Calculated properties

optB88-vdW//rev-vdW-DF2 predicts that CH3CHCH* → CH3CCH* + H* on Al/Ru-terminated RuAl(110) (remark: not checked against measurements) has a reaction energy relative to isolated adsorbed species, without coadsorbate interactions of -0.68 eV.
rev-vdW-DF2 predicts that the reaction Al(acac)Cl* → AlCl* + acac* on Al/Cu-terminated θ-CuAl2(101) (acac: acetylacetonate) (remark: this method puts whole depositions too far uphill) has a reaction energy relative to isolated adsorbed species, without coadsorbate interactions of 0.76 eV.
r²SCAN+rVV10//rev-vdW-DF2 predicts that the reaction CF3C(O)2CHC(CF3)O* → hfac* + O* on Rh(100) (hfac: hexafluoroacetylacetonate) (remark: not checked against measurements) has a reaction energy relative to isolated adsorbed species, without coadsorbate interactions of -0.71 eV.
RPBE//r²SCAN+rVV10 gives the etch step *InCl + HCl(g) → *InCl-Cl + H (on 1 O) (HCl splitting its H-Cl bond; once the site has reacted with 1 HCl) on bare bixbyite In2O3(111) (1.78 nm² cell) (remark: not checked against measurements; other bonds change too; the product isn't quite the equation's) a ΔE (separated reactants → product) of -0.55 eV.
r²SCAN+rVV10//rev-vdW-DF2 predicts that H2(ads) → 2 H(ads) on Ir(211) covered with 1.8 CH2CHCH2 nm⁻² (1.09 nm² surface supercell) (remark: not checked against measurements; it may split as it lands) has a reaction energy relative to isolated adsorbed species, without coadsorbate interactions of -1.65 eV.
optB88-vdW//rev-vdW-DF2 predicts that SiH3N(CH3)2* dissociation to SiH2N(CH3)2* and H* on Mo/Si-terminated t-MoSi2(110) (remark: not checked against measurements) has a reaction energy relative to isolated adsorbed species, without coadsorbate interactions of -0.10 eV.
optB88-vdW//rev-vdW-DF2 predicts that chlorine transfer from adsorbed SiClN(C(CH3)(NCH3))(CH3) to the Co/Si-terminated CoSi2(110) surface leaving adsorbed SiN(C(CH3)(NCH3))(CH3) (remark: not checked against measurements) has a reaction energy relative to isolated adsorbed species, without coadsorbate interactions of -0.10 eV.
rev-vdW-DF2//r²SCAN+rVV10 predicts that the reaction O-H* + MgCp2 → O-Mg(C5H5)* + CpH (first ligand exchange) on amorphous SiO2 with 4.1 OH per nm² (1.45 nm² cell) (remark: not checked against measurements; one patch of a glass that a learned potential made; the reference surface relaxed to a lower form) has a ΔE_rxn (separated reactants → separated products) of -0.90 eV, an overall reaction energy at the most favourable site found (isolated reactants → isolated products) of -0.96 eV, a reaction energy from isolated reactants to adsorbed products (before desorption) of -1.53 eV and a desorption energy of the gas-phase product of 0.62 eV.
rev-vdW-DF2 gives the decomposition of surface-bound CH3CH2OH to surface-bound CH3CHOH and H on Ru(0001) with 9.8 coadsorbed CO per nm² (1.02 nm² surface supercell) (remark: not checked against measurements; includes a transfer of charge that depends on the cell, and is probably overstated) a reaction energy relative to isolated adsorbed species, without coadsorbate interactions of 0.26 eV.
r²SCAN+rVV10 predicts that the reaction As-Se + H2 → As-H + H-Se of one molecule with one As-Se bond in amorphous As2Se3 (at one 2.44 Å bond picked for a low transition state, with the attacked As bonded to 3 Se, and the leaving Se to 2 As at an angle of 84° to the bond) (remark: this method missed its lab check on reaction energies; a learned potential made the glass) has a net reaction energy E_rxn (reference: molecule in vacuum and empty glass matrix, negative values favorable) of 0.28 eV.
HSE06-D3(BJ)//r²SCAN+rVV10 gives the etch step (*O)(*Si)(*SiF)SiF + F2(g) → (*O)(*SiF)SiF2 + *SiF (F2 breaking the Si-Si back bond; O inserted in one of its back bonds) on F/Si(100)-(2×1) with F-Si-Si-F dimers (1.18 nm² supercell) (remark: not checked against measurements) a ΔE (separated reactants → product) of -7.51 eV.
optB88-vdW//rev-vdW-DF2 gives F transfer from adsorbed Al(CH3CH(CH2)CH3)2F to the Al-terminated Ni2Al3(10-11) surface to leave adsorbed Al(CH3CH(CH2)CH3)2 (remark: this method puts whole depositions too far uphill) a reaction energy relative to isolated adsorbed species, without coadsorbate interactions of 0.26 eV.
RPBE//r²SCAN+rVV10 predicts that the etch step *TiCl + *O + HF(g) + H2O(g) → *TiCl-F + *O-H + H2O(g) (HF splitting its H-F bond over TiCl and O, with H2O as the proton's relay) on chlorinated rutile TiO2(110), with 2.6 terminal Cl and 2.6 bridging Cl per nm² (1.15 nm² cell) (remark: not checked against measurements; includes the strain of a crowded layer; other bonds change too; sensitive to the slab's thickness) has a ΔE_rxn (separated reactants → separated products) of -0.48 eV.
rev-vdW-DF2 predicts that cleavage of chlorine from surface-bound SiCl2N(CH3)2, with SiClN(CH3)2 and Cl both staying adsorbed, on Mo5Si3(110) terminated by silicon (remark: not checked against measurements) has a reaction energy relative to isolated adsorbed species, without coadsorbate interactions of -0.50 eV.
HSE06-D3(BJ)//r²SCAN+rVV10 with a CCSD(T) cluster correction gives the etch step (*N)2(*NH)Si(OH) + HF(g) + NH3(g) → (*N)2(*NH)SiF + H2O(g) + NH3(g) (HF replacing OH, with NH3 as the proton's relay) on OH/NH-terminated β-Si3N4(0001) (6.0 OH/nm², 6.0 NH/nm²) (1.50 nm² supercell) (remark: not checked against measurements; the surface is metastable, as it has a lower form) a ΔE (separated reactants → separated products) of -0.28 eV, a reaction energy from separated reactants to adsorbed products of -1.26 eV and a product desorption energy (total for both gas molecules) of 0.99 eV.
rev-vdW-DF2 predicts that chlorine transfer from adsorbed SiClOCH3 to the Si-terminated HfSi(210) surface (b < c < a setting) to form adsorbed SiOCH3 (remark: not checked against measurements) has a reaction energy relative to isolated adsorbed species, without coadsorbate interactions of -0.22 eV.
RPBE//rev-vdW-DF2 predicts that the reaction Al(CH3CH(CH2)CH3)* → Al* + CH3CH(CH2)CH3* on Al-terminated D023-ZrAl3(110) (remark: this method puts whole depositions too far uphill) has a reaction energy relative to isolated adsorbed species, without coadsorbate interactions of 0.09 eV.
optB88-vdW//rev-vdW-DF2 gives CH3CCH* → CH2CCH* + H*, Al/Cu-terminated η2-CuAl(001), axes b < c < a (remark: not checked against measurements) a reaction energy relative to isolated adsorbed species, without coadsorbate interactions of 0.25 eV.
HSE06-D3(BJ)//r²SCAN+rVV10 gives the etch step (*Br)2(*O)2(*OH)Zn → the surface without it + ZnBr2(g) (ZnBr2 leaving; once the site has reacted with 2 HBr) on unmodified (10-10) surface of B4-type (wurtzite) ZnO (surface unit cell of 1.34 nm²) (remark: not checked against measurements) a ΔEr for forming the separated products of 3.21 eV and a product desorption energy of 3.05 eV.
RPBE//rev-vdW-DF2 gives the step Ti(CH3)2* → Ti(CH3)* + CH3* on the (131) surface of C54-TiSi2 (a < b < c) with Si/Ti termination (remark: this method puts whole depositions too far uphill) a reaction energy relative to isolated adsorbed species, without coadsorbate interactions of 0.90 eV.
optB88-vdW//rev-vdW-DF2 gives the splitting of AlH(CH3)Cl* into AlHCl* and CH3* on the NiAl(100) surface with aluminum as the outermost layer (remark: this method puts whole depositions too far uphill) a reaction energy relative to isolated adsorbed species, without coadsorbate interactions of -0.16 eV.
rev-vdW-DF2 predicts that CH2OH* → CHOH* + H* on Hf/N-terminated HfN(100) (remark: not checked against measurements) has a reaction energy relative to isolated adsorbed species, without coadsorbate interactions of 1.10 eV.
RPBE//r²SCAN+rVV10 gives the reaction SiH3* → SiH2* + H* (decomposition of an adsorbed fragment; the group's H moves to a surface C atom that is bonded to its site) at two bonded surface atoms (C-SiH3 and bare C) on otherwise H-covered diamond(110) (1.07 nm² cell) (remark: not checked against measurements; the reference surface relaxed to a lower form) a ΔE of -0.08 eV.
r²SCAN+rVV10 gives the reaction CH3* + H* → CH4(g) (recombinative desorption) at two bonded surface atoms (In-CH3 and N-H) on otherwise bare InN(11-20) (surface cell area 1.40 nm²) (remark: not checked against measurements; the surface rearranged as it relaxed) a ΔE to the non-interacting products (reaction energy) of 1.05 eV, a reaction energy, final state = products on the surface before desorption of 0.75 eV and a desorption energy of the gaseous product of 0.30 eV.